Relaxed structures from a DFT study of B on Al's site next to B on Al's site in AlN (P63mc)

They can include metastable forms, forms that only their symmetry keeps from distorting, and reference structures, such as a clean host or a free molecule. Many lattices were held, and may come from another functional. Learned potentials proposed many of the starting structures, and made any amorphous part.

A supercell with the defect (34 Al, 2 B and 36 N atoms, charge +1, net moment 1 μB), relaxed in r2SCAN:
72
Lattice="-7.7678 -2.6908 -4.9789 7.7678 2.6908 -4.9789 4.6607 -8.0725 4.9789" pbc="T T T"
N -1.56 -0.888 -8.046
N 1.549 -0.888 -8.043
Al -0.007 -1.783 -7.458
N 1.594 -4.489 -5.689
N -1.523 -4.473 -5.567
N 4.684 -4.486 -5.589
N -3.123 -1.823 -5.572
N -0.022 -1.758 -5.558
N 3.085 -1.803 -5.588
N 4.637 0.894 -5.548
Al 1.558 -6.281 -5.033
Al 4.654 -6.29 -4.972
Al -3.06 -3.591 -4.959
Al 0.04 -3.576 -5.011
Al 3.111 -3.6 -4.993
Al -1.6 -0.87 -4.971
Al 1.536 -0.872 -4.965
Al 4.635 -0.904 -4.968
Al 6.213 1.786 -4.98
N 1.546 -6.298 -3.155
N -1.522 -6.283 -3.068
N 7.76 -6.288 -3.07
N -3.095 -3.585 -3.073
N 0.024 -3.607 -3.088
N 3.067 -3.618 -3.085
N 6.189 -3.589 -3.069
N -1.555 -0.913 -3.076
N 4.644 -0.921 -3.056
N 7.776 -0.889 -3.087
N 4.627 -6.256 -3.036
N 1.576 -0.911 -3.044
Al 7.769 -4.479 -2.553
Al 9.355 -1.808 -2.646
Al -3.073 -7.184 -2.512
Al 0.04 -7.169 -2.465
Al 3.055 -7.161 -2.464
Al 6.189 -7.158 -2.472
Al 1.543 -4.557 -2.504
Al -4.661 -4.46 -2.509
Al -1.543 -4.484 -2.486
Al 4.618 -4.449 -2.46
Al 3.111 -1.856 -2.458
Al -3.112 -1.794 -2.471
Al 0.006 -1.811 -2.494
Al 6.222 -1.794 -2.485
Al 4.648 0.888 -2.496
N -1.534 -9.893 -0.569
N 6.129 -7.12 -0.566
N 1.307 -4.898 -0.592
N -1.582 -4.489 -0.589
N 7.755 -4.474 -0.642
N 10.874 -4.496 -0.631
N 0.022 -1.842 -0.587
N 0.14 -7.118 -0.524
N 2.903 -7.082 -0.527
N 4.502 -4.309 -0.488
N 3.166 -2.015 -0.486
Al 0.022 -8.973 0.019
B 1.521 -6.354 0.032
Al -1.522 -6.274 0.007
Al 7.736 -6.259 0.003
Al 4.532 -6.213 0.03
Al -0.036 -3.629 0.018
Al 6.25 -3.557 0.013
Al 1.569 -0.954 0.031
B 3.531 -3.341 0.185
N 1.552 -6.296 1.685
N 3.183 -3.545 1.658
N 4.651 -6.277 1.907
N 7.757 -6.268 1.913
Al 3.09 -7.183 2.438
Al 6.212 -7.18 2.499

A supercell with the defect (34 Al, 2 B and 36 N atoms, charge +1, net moment 1 μB), relaxed in HSE06:
72
Lattice="-7.7678 -2.6908 -4.9789 7.7678 2.6908 -4.9789 4.6607 -8.0725 4.9789" pbc="T T T"
N -1.56 -0.887 -8.045
N 1.549 -0.888 -8.043
Al -0.007 -1.783 -7.458
N 1.595 -4.489 -5.692
N -1.522 -4.473 -5.566
N 4.686 -4.486 -5.589
N -3.123 -1.824 -5.572
N -0.023 -1.757 -5.557
N 3.084 -1.803 -5.588
N 4.636 0.894 -5.547
Al 1.558 -6.281 -5.034
Al 4.654 -6.289 -4.972
Al -3.059 -3.591 -4.959
Al 0.041 -3.575 -5.012
Al 3.112 -3.6 -4.993
Al -1.602 -0.869 -4.971
Al 1.536 -0.871 -4.965
Al 4.634 -0.905 -4.968
Al 6.213 1.786 -4.981
N 1.547 -6.298 -3.156
N -1.52 -6.283 -3.067
N 7.76 -6.288 -3.069
N -3.095 -3.585 -3.073
N 0.025 -3.607 -3.089
N 3.067 -3.619 -3.085
N 6.189 -3.59 -3.069
N -1.555 -0.913 -3.076
N 4.645 -0.922 -3.055
N 7.777 -0.89 -3.087
N 4.626 -6.255 -3.034
N 1.577 -0.911 -3.043
Al 7.77 -4.479 -2.555
Al 9.356 -1.809 -2.649
Al -3.073 -7.183 -2.512
Al 0.042 -7.169 -2.462
Al 3.054 -7.161 -2.462
Al 6.189 -7.157 -2.472
Al 1.543 -4.558 -2.507
Al -4.66 -4.461 -2.51
Al -1.542 -4.484 -2.486
Al 4.618 -4.448 -2.459
Al 3.112 -1.856 -2.458
Al -3.113 -1.794 -2.47
Al 0.006 -1.811 -2.495
Al 6.222 -1.795 -2.485
Al 4.648 0.888 -2.496
N -1.534 -9.894 -0.568
N 6.126 -7.119 -0.564
N 1.303 -4.905 -0.594
N -1.582 -4.489 -0.589
N 7.755 -4.474 -0.643
N 10.873 -4.496 -0.632
N 0.022 -1.842 -0.587
N 0.148 -7.117 -0.52
N 2.895 -7.079 -0.524
N 4.499 -4.306 -0.485
N 3.167 -2.019 -0.484
Al 0.022 -8.972 0.019
B 1.517 -6.362 0.031
Al -1.519 -6.274 0.007
Al 7.735 -6.258 0.004
Al 4.528 -6.211 0.031
Al -0.038 -3.629 0.018
Al 6.251 -3.557 0.014
Al 1.57 -0.954 0.031
B 3.536 -3.337 0.186
N 1.552 -6.296 1.676
N 3.185 -3.544 1.654
N 4.65 -6.277 1.907
N 7.757 -6.267 1.915
Al 3.089 -7.183 2.436
Al 6.211 -7.18 2.5

A supercell with the defect (34 Al, 2 B and 36 N atoms, charge +1, net moment 1 μB), relaxed in PBEsol:
72
Lattice="-7.7678 -2.6908 -4.9789 7.7678 2.6908 -4.9789 4.6607 -8.0725 4.9789" pbc="T T T"
N -1.559 -0.887 -8.045
N 1.549 -0.887 -8.043
Al -0.006 -1.784 -7.459
N 1.596 -4.489 -5.696
N -1.523 -4.474 -5.566
N 4.686 -4.486 -5.588
N -3.124 -1.824 -5.574
N -0.022 -1.757 -5.556
N 3.084 -1.804 -5.587
N 4.635 0.894 -5.546
Al 1.558 -6.279 -5.034
Al 4.653 -6.289 -4.97
Al -3.064 -3.595 -4.962
Al 0.044 -3.577 -5.011
Al 3.11 -3.602 -4.989
Al -1.601 -0.869 -4.973
Al 1.537 -0.87 -4.964
Al 4.634 -0.904 -4.967
Al 6.215 1.784 -4.981
N 1.547 -6.297 -3.156
N -1.524 -6.285 -3.068
N 7.76 -6.287 -3.07
N -3.098 -3.588 -3.074
N 0.027 -3.608 -3.088
N 3.065 -3.619 -3.083
N 6.189 -3.59 -3.069
N -1.556 -0.915 -3.075
N 4.644 -0.922 -3.054
N 7.777 -0.889 -3.086
N 4.626 -6.256 -3.034
N 1.577 -0.909 -3.042
Al 9.358 -1.81 -2.653
Al 7.773 -4.476 -2.556
Al -3.078 -7.183 -2.512
Al 0.041 -7.165 -2.463
Al 3.054 -7.161 -2.46
Al 6.19 -7.158 -2.473
Al 1.545 -4.559 -2.486
Al -4.663 -4.466 -2.509
Al -1.542 -4.484 -2.489
Al 4.618 -4.449 -2.458
Al 3.11 -1.856 -2.456
Al -3.113 -1.796 -2.471
Al 0.006 -1.811 -2.496
Al 6.223 -1.794 -2.486
Al 4.647 0.889 -2.499
N -1.533 -9.89 -0.567
N 6.125 -7.117 -0.564
N 1.316 -4.907 -0.582
N -1.583 -4.487 -0.59
N 7.755 -4.473 -0.644
N 10.874 -4.497 -0.632
N 0.024 -1.843 -0.588
N 0.152 -7.106 -0.52
N 2.894 -7.078 -0.522
N 4.493 -4.309 -0.489
N 3.159 -2.023 -0.487
Al 0.024 -8.971 0.018
Al -1.52 -6.272 0.007
B 1.531 -6.347 0.035
Al 7.735 -6.257 0.004
Al 4.528 -6.211 0.027
Al -0.023 -3.636 0.014
Al 6.246 -3.56 0.011
Al 1.572 -0.953 0.028
B 3.52 -3.346 0.179
N 1.555 -6.298 1.674
N 3.18 -3.547 1.652
N 4.649 -6.278 1.906
N 7.756 -6.265 1.915
Al 3.088 -7.184 2.437
Al 6.21 -7.177 2.498

A supercell with the defect (34 Al, 2 B and 36 N atoms, charge +1, net moment 1 μB), relaxed in RPBE:
72
Lattice="-7.7678 -2.6908 -4.9789 7.7678 2.6908 -4.9789 4.6607 -8.0725 4.9789" pbc="T T T"
N -1.559 -0.887 -8.045
N 1.549 -0.887 -8.043
Al -0.006 -1.784 -7.458
N 1.596 -4.489 -5.695
N -1.523 -4.474 -5.566
N 4.686 -4.486 -5.588
N -3.125 -1.824 -5.574
N -0.022 -1.757 -5.555
N 3.084 -1.804 -5.587
N 4.635 0.894 -5.546
Al 1.558 -6.279 -5.034
Al 4.653 -6.289 -4.971
Al -3.066 -3.595 -4.962
Al 0.044 -3.577 -5.012
Al 3.111 -3.602 -4.99
Al -1.601 -0.869 -4.973
Al 1.537 -0.87 -4.964
Al 4.635 -0.905 -4.967
Al 6.215 1.784 -4.981
N 1.547 -6.297 -3.156
N -1.524 -6.285 -3.067
N 7.76 -6.287 -3.069
N -3.098 -3.588 -3.073
N 0.027 -3.607 -3.087
N 3.066 -3.618 -3.084
N 6.189 -3.59 -3.069
N -1.555 -0.915 -3.075
N 4.644 -0.922 -3.054
N 7.777 -0.889 -3.085
N 4.627 -6.256 -3.034
N 1.578 -0.909 -3.043
Al 9.357 -1.81 -2.65
Al 7.773 -4.477 -2.555
Al -3.079 -7.184 -2.512
Al 0.041 -7.166 -2.463
Al 3.055 -7.161 -2.461
Al 6.19 -7.158 -2.473
Al 1.546 -4.557 -2.491
Al -4.663 -4.466 -2.509
Al -1.542 -4.484 -2.489
Al 4.619 -4.449 -2.459
Al 3.11 -1.855 -2.458
Al -3.113 -1.796 -2.471
Al 0.006 -1.811 -2.496
Al 6.223 -1.794 -2.486
Al 4.647 0.889 -2.499
N -1.534 -9.891 -0.567
N 6.125 -7.118 -0.564
N 1.323 -4.896 -0.582
N -1.581 -4.487 -0.59
N 7.754 -4.474 -0.644
N 10.874 -4.497 -0.631
N 0.024 -1.842 -0.588
N 0.15 -7.109 -0.521
N 2.897 -7.079 -0.523
N 4.493 -4.313 -0.49
N 3.156 -2.022 -0.488
Al 0.023 -8.97 0.018
Al -1.52 -6.273 0.006
B 1.53 -6.348 0.035
Al 7.735 -6.257 0.003
Al 4.529 -6.212 0.026
Al -0.024 -3.632 0.015
Al 6.245 -3.561 0.011
Al 1.571 -0.952 0.028
B 3.52 -3.346 0.18
N 1.554 -6.297 1.679
N 3.177 -3.549 1.655
N 4.649 -6.278 1.906
N 7.756 -6.265 1.915
Al 3.088 -7.183 2.438
Al 6.21 -7.177 2.499
